Compound	System	Method	Remark	Result
a-InGaZnO (In:Ga:Zn = 3:2:1)	O atom (bonded to 3 In and 1 Ga; 3.17 Å from the defect) at interstitial H (charge -1; as H on metal; nearest metals Zn at 1.6 Å, In at 1.9 Å, In at 2.8 Å, Ga at 3.1 Å and In at 3.4 Å)	r2SCAN	such values missed their lab check; a learned potential made the glass; usually not the lowest form at this charge; includes a lasting rearrangement of the glass	electric quadrupole coupling constant C_Q of the O-17 nucleus -2.66 MHz; quadrupole asymmetry parameter η 0.68
amorphous InGaO_x (In/Ga = 1/5)	O atom (bonded to 1 In and 2 Ga at 1.83 to 2.07 Å), pristine structure from quench run 3	LAK on r²SCAN geometries	such values missed their lab check; a learned potential made the glass	electric quadrupole coupling constant C_Q of the O-17 nucleus 5.66 MHz
amorphous In-Ga-Zn oxide (In:Ga:Zn = 2:3:1)	O atom (bonded to 2 Ga and 1 Zn; 3.74 Å from the defect) at an O vacancy (charge +2; the missing O was bonded to 2 Ga and 1 Zn; nearest metals Zn at 2.2 Å, In at 2.5 Å, Ga at 2.7 Å, Ga at 3.0 Å and Zn at 3.2 Å)	LAK on r²SCAN geometries	such values missed their lab check; a learned potential made the glass	electric quadrupole coupling constant C_Q of the O-17 nucleus 5.31 MHz
amorphous InGaO_x (In/Ga = 2/1)	O atom (bonded to 2 In and 1 Ga; 2.89 Å from the defect) at an O vacancy holding two H (charge 0; as two H on metals; the missing O was bonded to 1 In and 2 Ga; nearest metals Ga at 1.9 Å, Ga at 2.0 Å, In at 2.5 Å, In at 3.1 Å and In at 3.3 Å)	LAK on r²SCAN geometries	such values missed their lab check; a learned potential made the glass; the sign means little, as η is near 1	electric quadrupole coupling constant C_Q of the O-17 nucleus 4.70 MHz
amorphous Ga2O3	O atom (bonded to 3 Ga; 3.29 Å from the defect) at an O vacancy (charge +2; the missing O was bonded to 3 Ga; nearest metals Ga at 1.7 Å, Ga at 2.1 Å, Ga at 2.8 Å, Ga at 3.1 Å and Ga at 3.6 Å)	r2SCAN	such values missed their lab check; a learned potential made the glass; includes a lasting rearrangement of the glass	electric quadrupole coupling constant C_Q of the O-17 nucleus 6.49 MHz; quadrupole asymmetry parameter η 0.14
amorphous InZnO_x (In/Zn = 1/2)	O atom (bonded to 3 In and 1 Zn at 2.03 to 2.24 Å), pristine structure from quench run 3	r²SCAN with semicore states	such values missed their lab check; a learned potential made the glass	electric quadrupole coupling constant C_Q of the O-17 nucleus -2.60 MHz
a-InGaZnO (In:Ga:Zn = 5:1:3)	O atom (bonded to 3 In and 1 Zn; 3.12 Å from the defect) at interstitial H (charge -1; as a hydroxyl; nearest metals Zn at 2.3 Å, In at 2.6 Å, Ga at 2.8 Å, In at 2.9 Å and Zn at 3.0 Å)	r2SCAN	such values missed their lab check; a learned potential made the glass; it may ionize in a larger cell; metals trap two of the electrons, and in HSE06 such forms are almost never as stable as charge +1	electric quadrupole coupling constant C_Q of the O-17 nucleus -2.00 MHz; quadrupole asymmetry parameter η 0.79
amorphous InGaO_x (In/Ga = 3/1)	O atom (bonded to 3 In; 3.82 Å from the defect) at interstitial H (charge -1; as H on metal; nearest metals In at 1.8 Å, In at 1.9 Å, In at 3.0 Å, In at 3.1 Å and In at 3.1 Å)	HSE06 on r²SCAN geometries	such values missed their lab check; a learned potential made the glass; usually not the lowest form at this charge	electric quadrupole coupling constant C_Q of the O-17 nucleus 4.57 MHz
a-InGaZnO (In:Ga:Zn = 1:1:4)	O atom (bonded to 2 In and 2 Zn; 3.00 Å from the defect) (the higher in coupling of 2 such) at an O vacancy holding one H (charge +1; as H on metal; the missing O was bonded to 2 In and 2 Zn; nearest metals In at 1.9 Å, Zn at 2.0 Å, Zn at 2.2 Å, In at 3.0 Å and Ga at 3.0 Å)	LAK on r²SCAN geometries	such values missed their lab check; a learned potential made the glass	electric quadrupole coupling constant C_Q of the O-17 nucleus 3.24 MHz
a-InGaZnO (In:Ga:Zn = 1:4:1)	O atom (bonded to 1 In, 1 Ga and 1 Zn; 3.36 Å from the defect) at interstitial H (charge +1; as a hydroxyl; nearest metals Ga at 2.3 Å, In at 2.8 Å, Ga at 3.0 Å, Zn at 3.1 Å and Ga at 3.2 Å)	LAK on r²SCAN geometries	such values missed their lab check; a learned potential made the glass; includes a lasting rearrangement of the glass	electric quadrupole coupling constant C_Q of the O-17 nucleus 4.05 MHz
amorphous In-Zn oxide (In:Zn = 2:1)	O atom (of a hydroxyl; neighbours In at 2.07 Å (which has 5 O), In at 2.15 Å (6 O); H at 0.989 Å; 0.99 Å from the defect) at interstitial H (charge +1; as a hydroxyl; nearest metals Zn at 2.4 Å, In at 2.6 Å, In at 2.7 Å, In at 2.7 Å and Zn at 3.0 Å)	HSE06 on r²SCAN geometries	such values missed their lab check; a learned potential made the glass; includes a lasting rearrangement of the glass; the sign means little, as η is near 1	electric quadrupole coupling constant C_Q of the O-17 nucleus 6.28 MHz; quadrupole asymmetry parameter η 0.79
a-InGaZnO (In:Ga:Zn = 2:1:3)	O atom (bonded to 2 In and 2 Zn at 1.98 to 2.35 Å), pristine structure from quench run 7	r²SCAN with semicore states	such values missed their lab check; a learned potential made the glass	electric quadrupole coupling constant C_Q of the O-17 nucleus 2.22 MHz
a-InGaZnO (In:Ga:Zn = 10:1:1)	O atom (bonded to 2 In and 1 Ga at 1.81 to 2.11 Å) (the higher in coupling of 2 such), pristine structure from quench run 5	r²SCAN with semicore states	such values missed their lab check; a learned potential made the glass	electric quadrupole coupling constant C_Q of the O-17 nucleus 5.04 MHz
amorphous In-Ga oxide (In:Ga = 1:2)	O atom (bonded to 1 In and 2 Ga; 3.79 Å from the defect) at interstitial H (charge +1; as a hydroxyl; nearest metals Ga at 2.3 Å, Ga at 2.5 Å, Ga at 2.6 Å, In at 2.8 Å and In at 2.9 Å)	LAK on r²SCAN geometries	such values missed their lab check; a learned potential made the glass	electric quadrupole coupling constant C_Q of the O-17 nucleus 4.37 MHz
amorphous InZnO_x (In/Zn = 1/5)	O atom (bonded to 1 In and 2 Zn at 1.93 to 2.02 Å), pristine structure from quench run 3	LAK on r²SCAN geometries	such values missed their lab check; a learned potential made the glass	electric quadrupole coupling constant C_Q of the O-17 nucleus 3.89 MHz
amorphous GaZnO_x (Ga/Zn = 1/5)	O atom (bonded to 1 Ga and 2 Zn; 3.02 Å from the defect) at an O vacancy (charge +2; the missing O was bonded to 1 Ga and 3 Zn; nearest metals Zn at 1.8 Å, Zn at 2.1 Å, Zn at 2.3 Å, Ga at 2.5 Å and Zn at 3.2 Å)	r2SCAN	such values missed their lab check; a learned potential made the glass	electric quadrupole coupling constant C_Q of the O-17 nucleus 4.66 MHz; quadrupole asymmetry parameter η 0.68
amorphous Ga-Zn oxide (Ga:Zn = 1:2)	O atom (bonded to 1 Ga and 2 Zn; 2.67 Å from the defect) at an O vacancy holding one H (charge -1; as H on metal; the missing O was bonded to 1 Ga and 2 Zn; nearest metals Zn at 1.4 Å, Ga at 1.6 Å, Zn at 2.3 Å, Zn at 3.2 Å and Zn at 3.3 Å)	LAK on r²SCAN geometries	such values missed their lab check; a learned potential made the glass; metals trap two of the electrons, and in HSE06 such forms are almost never as stable as charge +1	electric quadrupole coupling constant C_Q of the O-17 nucleus 4.39 MHz
amorphous GaZnO_x (Ga/Zn = 2/1)	O atom (bonded to 2 Ga and 1 Zn at 1.85 to 1.98 Å) (the higher in coupling of 2 such), pristine structure from quench run 3	r²SCAN with semicore states	such values missed their lab check; a learned potential made the glass	electric quadrupole coupling constant C_Q of the O-17 nucleus 5.69 MHz
amorphous GaZnO_x (Ga/Zn = 1/1)	O atom (bonded to 1 Ga and 3 Zn at 1.88 to 2.11 Å) (the lower in coupling of 2 such), pristine structure from quench run 4	LAK on r²SCAN geometries	such values missed their lab check; a learned potential made the glass	electric quadrupole coupling constant C_Q of the O-17 nucleus -2.45 MHz
amorphous GaZnO_x (Ga/Zn = 5/1)	O atom (bonded to 3 Ga; 3.64 Å from the defect) at an O vacancy (charge +2; the missing O was bonded to 3 Ga; nearest metals Ga at 1.8 Å, Ga at 2.4 Å, Ga at 2.6 Å, Ga at 2.9 Å and Ga at 3.3 Å)	LAK on r²SCAN geometries	such values missed their lab check; a learned potential made the glass; includes a lasting rearrangement of the glass	electric quadrupole coupling constant C_Q of the O-17 nucleus 5.60 MHz
a-InGaZnO (In:Ga:Zn = 3:1:1)	O atom (bonded to 3 In and 1 Zn; 2.94 Å from the defect) at an O vacancy holding one H (charge -1; as H on metal; the missing O was bonded to 2 In and 2 Zn; nearest metals Zn at 1.9 Å, In at 2.2 Å, In at 2.3 Å, Zn at 2.3 Å and Zn at 3.0 Å)	HSE06 on r²SCAN geometries	such values missed their lab check; a learned potential made the glass; it may ionize in a larger cell; metals trap two of the electrons, and in HSE06 such forms are almost never as stable as charge +1	electric quadrupole coupling constant C_Q of the O-17 nucleus -2.47 MHz
amorphous InZnO_x (In/Zn = 1/3)	O atom (bonded to 4 Zn at 1.97 to 2.00 Å), pristine structure from quench run 7	LAK on r²SCAN geometries	such values missed their lab check; a learned potential made the glass	electric quadrupole coupling constant C_Q of the O-17 nucleus -2.01 MHz
amorphous In-Ga-Zn oxide (In:Ga:Zn = 1:2:1)	O atom (neighbours Ga at 1.80 Å (which has 4 O), Zn at 1.96 Å (3 O), Ga at 2.07 Å (6 O); 2.69 Å from the defect) at an O vacancy holding two H (charge 0; as two H on metals; the missing O was bonded to 2 Ga and 1 Zn; nearest metals Ga at 1.7 Å, Zn at 2.6 Å, Ga at 2.6 Å, Ga at 3.1 Å and Ga at 3.1 Å)	LAK on r²SCAN geometries	such values missed their lab check; a learned potential made the glass; includes a lasting rearrangement of the glass	electric quadrupole coupling constant C_Q of the O-17 nucleus 5.11 MHz; quadrupole asymmetry parameter η 0.56
amorphous In-Ga-Zn oxide (In:Ga:Zn = 2:1:2)	O atom (bonded to 3 In and 1 Zn; 3.72 Å from the defect) at an O vacancy holding one H (charge -1; as H on metal; the missing O was bonded to 2 In and 2 Zn; nearest metals In at 2.0 Å, Zn at 2.0 Å, In at 2.1 Å, Zn at 2.3 Å and Ga at 3.4 Å)	r2SCAN	such values missed their lab check; a learned potential made the glass; it may ionize in a larger cell; metals trap two of the electrons, and in HSE06 such forms are almost never as stable as charge +1	electric quadrupole coupling constant C_Q of the O-17 nucleus 2.28 MHz; quadrupole asymmetry parameter η 0.80
a-InGaZnO (In:Ga:Zn = 3:1:2)	O atom (bonded to 4 In; 2.68 Å from the defect) at an O vacancy (charge +2; the missing O was bonded to 2 In, 1 Ga and 1 Zn; nearest metals In at 2.0 Å, Ga at 2.1 Å, In at 2.6 Å, Zn at 2.8 Å and Zn at 3.2 Å)	r2SCAN	such values missed their lab check; a learned potential made the glass; includes a lasting rearrangement of the glass	electric quadrupole coupling constant C_Q of the O-17 nucleus 4.13 MHz; quadrupole asymmetry parameter η 0.13
a-InGaZnO (In:Ga:Zn = 2:1:1)	O atom (bonded to 4 In at 2.07 to 2.33 Å), pristine structure from quench run 8	LAK on r²SCAN geometries	such values missed their lab check; a learned potential made the glass; the sign means little, as η is near 1	electric quadrupole coupling constant C_Q of the O-17 nucleus 1.15 MHz
a-InGaZnO (In:Ga:Zn = 1:3:6)	O atom (bonded to 1 Ga and 2 Zn; 2.47 Å from the defect) at interstitial H (charge -1; as H on metal; nearest metals In at 1.8 Å, Zn at 1.9 Å, Zn at 2.5 Å, Zn at 3.0 Å and Zn at 3.0 Å)	LAK on r²SCAN geometries	such values missed their lab check; a learned potential made the glass; usually not the lowest form at this charge	electric quadrupole coupling constant C_Q of the O-17 nucleus 5.35 MHz
amorphous In-Ga oxide (In:Ga = 1:1)	O atom (bonded to 1 In and 2 Ga; 2.97 Å from the defect) at an O vacancy holding one H (charge +1; as H on metal; the missing O was bonded to 1 In and 2 Ga; nearest metals Ga at 1.6 Å, In at 2.1 Å, Ga at 2.1 Å, In at 3.5 Å and Ga at 3.7 Å)	r2SCAN	such values missed their lab check; a learned potential made the glass	electric quadrupole coupling constant C_Q of the O-17 nucleus 5.52 MHz; quadrupole asymmetry parameter η 0.37
amorphous InGaZnO4 (cooled at 3 K/ps)	O atom (bonded to 2 Ga and 2 Zn at 1.88 to 2.17 Å), defect-free, quenched sample 6	LAK on r²SCAN geometries	such values missed their lab check; a learned potential made the glass	electric quadrupole coupling constant C_Q of the O-17 nucleus 3.11 MHz
amorphous In2O3	O atom (bonded to 4 In; 2.82 Å from the defect) at interstitial H (charge +1; as a hydroxyl; nearest metals In at 2.4 Å, In at 2.4 Å, In at 2.5 Å, In at 2.7 Å and In at 3.5 Å)	LAK on r²SCAN geometries	such values missed their lab check; a learned potential made the glass; the structure isn't a minimum in HSE06	electric quadrupole coupling constant C_Q of the O-17 nucleus -1.41 MHz
a-InGaZnO (In:Ga:Zn = 4:1:1)	O atom (bonded to 4 In; 3.78 Å from the defect) at interstitial H (charge -1; as H on metal; nearest metals Zn at 1.7 Å, In at 1.9 Å, In at 3.1 Å, Zn at 3.2 Å and In at 3.2 Å)	LAK on r²SCAN geometries	such values missed their lab check; a learned potential made the glass; usually not the lowest form at this charge	electric quadrupole coupling constant C_Q of the O-17 nucleus -3.06 MHz
a-InGaZnO (In:Ga:Zn = 5:1:6)	O atom (bonded to 3 In; to 4 In without the defect; 2.75 Å from the defect) at an O vacancy with one H 2.7 Å away (charge -1; as H on metal; the missing O was bonded to 1 In, 1 Ga and 1 Zn; the metals nearest to the vacant site are Ga at 1.6 Å, Zn at 1.7 Å, In at 2.3 Å, Zn at 3.2 Å and Zn at 3.7 Å)	r2SCAN	such values missed their lab check; a learned potential made the glass; it may ionize in a larger cell; metals trap two of the electrons, and in HSE06 such forms are almost never as stable as charge +1	electric quadrupole coupling constant C_Q of the O-17 nucleus 5.29 MHz; quadrupole asymmetry parameter η 0.55